Calculated properties

Calculations on CsMgScBr6 (P312) with r²SCAN+rVV10 yield an electron mass (in the ab plane) of 16 m_e and an electron mass (along c) of 43 m_e.
Calculations on P2 S7 (P-1) with r²SCAN+rVV10 yield a mean Bader basin volume (P) of 10.3 Å³ and a mean Bader basin volume (S) of 27.7 Å³.